Computed values

TiNiSi4 (C2/m, #12), neutral Si(Ni) defect, vs. pure elements, 36 atoms/cell / MACE-MPA-0 (machine-learned potential) / defect formation enthalpy ΔHf 2.77 eV
GaAlB2P4 (Cm), neutral P-on-Ga antisite, 32-atom cell, from the pure elements / PET-OMat-S (machine-learned potential) / defect formation enthalpy ΔHf 1.89 eV